compound	symmetry	case	theory	remark	energy of substitution [eV]
BeF2	P6222	Au substituting for Be, 1 in 9	PBEsol	-	8.3
tin lead silicide (Sn2PbSi)	P2_1/m, #11	point defect Sb_{Pb}, sublattice concentration 1/8	r2SCAN	doubtful	-0.1
ordered Sn0.2Si0.8C	R3m, #160	point defect Al_{Si} (site 4 of 4), sublattice concentration 1/16	PET-OMat-S (machine-learned potential)	-	1.0
Ga2AlN2As	P3m1, #156	point defect Sn_{Al}, sublattice concentration 1/4	PBE	doubtful: it includes the strain energy of another functional's geometry	3.2
ordered Ta0.5Nb0.5Ru3	P4/mmm, #123	point defect Ag_{Ru} (next to 8 Ru and 4 Ta), sublattice concentration 1/24	PBEsol	-	0.7
TiNbRu2	Fm-3m	Fe substituting for Ru, 1 in 16	SevenNet-0 (machine-learned potential)	-	0.5
ordered Sn0.1Si0.9	R3m, #160	point defect Al_{Sn}, sublattice concentration 1/4	r2SCAN+rVV10	-	-0.3
yttrium scandium indium nitride (YSc4InN6)	Cm, #8	point defect Ti_{Sc} (site 3 of 4), sublattice concentration 1/8	LDA	doubtful: it includes the strain energy of another functional's geometry	0.6